## Si vacancy with added 3 H near the interface of HfO2 on Si(001), distance from interface 1 3.1 Å, within Si, upper (001) face adjoining HfO2
DFT-HSE06 results
remark: one site in one model; this method missed its lab check
Fermi-contact term A_iso for Si-29, atom of highest spin density, q = 0: -272.6 MHz

## ZrCp2Cl2 adsorbed on Al-terminated D023-ZrAl3(110)
r²SCAN+rVV10//rev-vdW-DF2 results
remark: the same calculation in rev-vdW-DF2 missed its lab check on binding energies
ΔG_ads (harmonic approximation, 200 °C, 10 Pa): 0.31 eV
ΔG_ads (harmonic approximation, 300 °C, 10 Pa): 0.57 eV
ΔG_ads (harmonic approximation, 400 °C, 10 Pa): 0.84 eV

## a-In–Ga–Zn–O with cation ratio In:Ga:Zn = 3:2:1, O atom (bonded to 2 In, 1 Ga and 1 Zn; 2.47 Å from the defect) at interstitial H (charge +1; as a hydroxyl; nearest metals Ga at 2.4 Å, Ga at 2.6 Å, Ga at 2.6 Å, In at 2.6 Å and In at 2.9 Å)
DFT-r2SCAN results
remark: not checked against measurements; a learned potential made the glass; without the cell's charged background, about 0.2 eV higher per unit of positive charge; with the core hole its sign may differ
initial-state oxygen 1s core-electron binding energy minus its mean value in the film without defects: 0.27 eV
O 1s binding energy shift in the initial-state approximation, relative to the same atom without the defect: 0.07 eV

## one Pb atom on free-standing monolayer GaS with one S vacancy in the upper face
rev-vdW-DF2 on r²SCAN+rVV10 geometries results
remark: the same calculation in r2SCAN+rVV10 missed its lab check
binding energy at the most stable site, relative to the free atom (positive = bound): 2.26 eV
energy at the penetration transition state, referenced to the free atom: 0.31 eV
energy of the most strongly bound site measured from the adatom state on the pristine sheet: -1.45 eV
energy relative to an adatom on the pristine sheet at the transition state for passing through: 1.12 eV

## (10-10) face of GaN whose topmost Ga atoms each carry one NH2 and whose topmost N atoms each carry one H, band of the symmetric N-H stretch of weakly hydrogen-bonded NH2 bonded to Ga (4 modes per cell) at the reacting site before the step N-H* + HfCl4 → N-HfCl3* + HCl, supercell cross-section 1.0 nm²
r²SCAN+rVV10 results
remark: rough for a hydrogen-bonded group
anharmonic wavenumber ν̃_anh (Morse approximation): 3225 cm-1

## substitutional tungsten (W_Ga) with additional hydrogen near the a-SiO2/a-InGaZnO4 heterointerface, 0.3 Å into the a-InGaZnO4 from interface 1
DFT-HSE06 results
remark: one site in one model; the passivant doesn't stay bonded at the defect; an unsure charge correction; its depth differs with its charge; not checked against measurements
binding energy versus interstitial H 6.0 Å into amorphous InGaZnO4, positive if bound, p-type limit with EF at the a-InGaZnO4 VBM: -0.12 eV
binding energy (positive if bound) relative to interstitial H 6.0 Å into the amorphous InGaZnO4, Fermi level at mid-gap of amorphous InGaZnO4: -0.12 eV

## bare monoclinic ZrO2(-111), P atom (in Cl2P; bonded to 2 Cl, and to O of the surface) of reacted PCl3 (split into Cl2P (on O and Zr) and Cl (on Zr)), coverage 0.75 per nm²
r²SCAN ΔSCF on r²SCAN+rVV10 geometries results
remark: its lab check passed, but had no case like this; other products may be lower
binding energy Eb of the phosphorus 2p3/2 level with respect to the vacuum level of the surface without adsorbates (calibrated to one measured line): 138.36 eV

## polar o-ZrO2 with 6.25% of the cations replaced by Lu and 1.56% of the O sites left vacant as compensation, ε = 0% (biaxial), (111) film, Zr30Lu2O63 SQS supercell, uniform P reversal, oxygen moving across the cation planes via a Pbcm structure
DFT-r2SCAN results
remark: the same calculation in r2SCAN+rVV10 missed its lab check; real films switch at far lower fields
intrinsic coercive field from max. dE/dP along the path, forward switching: 16.7 MV/cm
Ec,int from the path's maximum slope, backward direction: 15.4 MV/cm

## amorphous indium-gallium oxide (2:1 In:Ga), In atom (with a share of the trapped electrons; neighbours O at 2.10, 2.21, 2.24, 2.29 and 2.37 Å; nearest metal Ga at 3.10 Å; 2.06 Å from the defect) at an O vacancy (charge 0; the missing O was bonded to 2 In and 1 Ga; nearest metals In at 1.9 Å, In at 2.1 Å, Ga at 2.2 Å, In at 3.6 Å and In at 3.6 Å)
LAK on r²SCAN geometries results
remark: such values missed their lab check, which had only other elements; a learned potential made the glass; it may ionize in a larger cell; the sign means little, as η is near 1
¹¹⁵In C_Q: -121 MHz
electric-field-gradient (EFG) asymmetry η: 0.92

## amorphous indium-zinc oxide (2:1 In:Zn), Zn atom (bonded to 4 O at 1.92 to 1.98 Å), defect-free quenched configuration #6
HSE06 on r²SCAN geometries results
remark: such values missed their lab check; a learned potential made the glass
nuclear quadrupole coupling constant C_Q of ⁶⁷Zn: -13.5 MHz

## gaseous GaCl(NMe2), name: chloro(dimethylamido)gallium
B2GP-PLYP-D3(BJ)//ωB97X-D3(BJ) results
remark: not checked against measurements; the ion is at best metastable
adiabatic ionization potential: 7.18 eV

## cubic gallium arsenide (GaAs) (space group F-43m), substitutional Sn on the Ga site at the As core of the vacancy Frank partial, b = 1/3⟨111⟩, line direction ⟨110⟩, stacking fault on (111), lowest-energy core structure found, one defect per 16.0 Å of dislocation line
HSE06 on r²SCAN geometries results
remark: not checked against measurements; includes the potential of a charged line, which depends on the cell
core-site defect level (+1/-1) above bulk Ev: 0.92 eV

## β-Si3N4(0001) covered with NH2 (6.0 nm⁻²) and NH (6.0 nm⁻²), band of the antisymmetric N-H stretch of weakly hydrogen-bonded NH2 bonded to Si (one mode per cell) at the reacting site after the step N-H* + Ru(EtCp)(dmpd) → N-Ru(EtCp)* + Hdmpd (dmpd = 2,4-dimethylpentadienyl), supercell cross-section 1.5 nm²
rev-vdW-DF2 results
remark: the product may have lower forms
average bond length for the stretching mode: 1.019 Å

## AlAs (F-43m) with Cd replacing 3.12% of the Al atoms (6.8×10²⁰ cm⁻³), neutral dopants arranged periodically, fixed undoped r2SCAN cell, without spin-orbit interaction
DFT-r2SCAN results
remark: not checked against measurements
number of delocalised holes introduced per dopant: 1

## OH- and H-passivated Si(100)-2×1 (one of each per dimer, OH lining one side of the row and H the other), Mo atom (in C12H31MoN4; bonded to 4 N, and to O of the surface) of reacted Mo(NtBu)2(NMe2)2 (turned into C12H31MoN4 (with H from the slab, on O)), adsorption density 0.42 nm⁻²
PBEsol ΔSCF on r²SCAN+rVV10 geometries results
remark: not checked against measurements; the surface is metastable, as it has a lower form; other products may be lower; less sure, as electrons probably drifted into a level that the hole pulls down; less sure for a transition metal in a compound
core-level Mo 3d5/2 binding-energy shift (relative to Mo bonded to 4 N in gaseous Mo(NtBu)2(NMe2)2): -0.17 eV

## wurtzite AlN, Ti on the Al site, charge state -1, 2 unpaired electrons
DFT-HSE06 results
minimum principal value of the onsite force-constant tensor Φii of the titanium atom: 7.3 eV/Å²
intermediate principal value of the onsite force-constant tensor Φii of the titanium atom: 18.9 eV/Å²
Ti self-force constant along the stiffest principal axis: 18.9 eV/Å²

## the gas-phase ion-pair formation e⁻ + Mn(MeCp)(CO) → Mn(MeCp)⁻ + CO⁺ + e⁻
CCSD(T)//ωB97X-D3(BJ) results
remark: not checked against measurements; spin-contaminated
thermochemical threshold at 0 K: 13.85 eV

## the gas-phase reaction W(PF3)5 → W(PF3)4 + PF3
PBE0-D3(BJ) results
remark: this method missed its lab check
reaction entropy at 298 K and 1 bar: 173 J/(mol K)

## cubic calcium fluoride (CaF2) (space group Fm-3m), pair made of Na on the Ca site and Y on the Ca site, charge 0, atom: F with 1 Y at 2.23 Å, 2 Ca at 2.36 to 2.37 Å and 1 Na at 2.52 Å, 2.2 Å from the defect
HSE06 ΔSCF on r²SCAN geometries results
remark: such values missed their lab check, which had only other elements
ΔBE(F 1s) vs. defect-free bulk: 0.20 eV

## second transition state in the aqueous cleavage of the Al-N bond of AlF2(H2O)-NHAl(OH)2(H2O) (a cluster model of AlN) by H2O2 (keeping its O-O bond), 3 further explicit waters, etchant at 1 mol/L, a path on which the metal first binds the new group; at this point: Al-N breaks and H transfer
ωB97M-V/SMD//B3LYP-D4 results
Al-N Wiberg bond order (bond to the leaving group): 0.05
IAO-derived charge of the aluminum center: 1.54 e
IAO charge q(N) of the leaving atom: -1.10 e

## one Ir atom in Ti(0001) (substitutional site, top surface layer)
RPBE on rescaled rev-vdW-DF2 geometries results
remark: the same calculation in rev-vdW-DF2 missed its lab check on pure metals; magnetic, but relaxed without spin
substitutional formation energy E_form (Ir supplied by solid iridium, Ti removed to solid titanium): -1.74 eV
energy of segregation from the corresponding site 4.5 Å deep to this site (negative if favorable): -0.39 eV

## H-terminated Ge(110) except at the reaction site, reaction Ga(CH3)2* + H* → GaCH3* + CH4(g) (elimination from an adsorbed fragment; the group's CH3 leaves with the other site's H) at two bonded surface atoms (Ge-Ga(CH3)2 and Ge-H), periodic surface cell, 1.36 nm²
transition-state theory on HSE06-D3(BJ)//r²SCAN+rVV10 results
remark: not checked against measurements
common logarithm of the reaction rate constant over the barrier (s⁻¹) at T = 300 °C: -3.3
common logarithm of the reaction rate constant over the barrier (s⁻¹) at T = 400 °C: -0.9
common logarithm of the reaction rate constant over the barrier (s⁻¹) at T = 500 °C: 0.9

## F-terminated amorphous HfO2 (6.7 F nm⁻²), O atom (bonded to H and O, and to Hf of the surface; donating an H bond to F; one of 2 alike) of intact adsorbed H2O2, adsorption density 0.84 nm⁻²
r²SCAN ΔSCF on r²SCAN+rVV10 geometries results
remark: its lab check passed, but had no case like this; one small patch, and a learned potential made the glass; the surface is metastable, as it has a lower form; a bond of the surface opens; less sure, as electrons probably drifted into a level that the hole pulls down
binding energy Eb of the oxygen 1s level with respect to the vacuum level of the surface without adsorbates (calibrated to one measured line): 540.73 eV
O 1s core-level shift with respect to the substrate line: 5.10 eV
final-state component of the O 1s CLS (referenced to the substrate line): 1.34 eV

## pristine monoclinic WO3(001), etch step *OH + *OH → *O + H2O(g) (H2O forming from OH and a neighbouring OH; once the site has reacted with 2 HBr), 1.08 nm^2 surface supercell
HSE06-D3(BJ)//r²SCAN+rVV10 results
remark: not checked against measurements
E_des of the gaseous product: 0.63 eV